First-principles data

- Ru [P63/mmc], randomly placed Sb atoms on Ru sites, 12.0 per 100 lattice sites: PBEsol typical dNN(Sb–Sb) 2.95 Å, typical distance d(Sb–Ru) to the closest Ru atom 2.63 Å, typical dNN(Ru–Ru) 2.59 Å
- AlRu [Pm-3m, no. 221], Sb randomly substituted for Al, 6.1 defects per 100 lattice sites, i.e. 12% of the Al sublattice: PBEsol typical dNN(Sb–Sb) 3.86 Å, typical distance d(Sb–Al) to the closest Al atom 3.01 Å, typical distance d(Sb–Ru) to the closest Ru atom 2.60 Å, typical dNN(Al–Al) 2.94 Å, typical distance d(Al–Ru) to the closest Ru atom 2.57 Å, typical dNN(Ru–Ru) 2.97 Å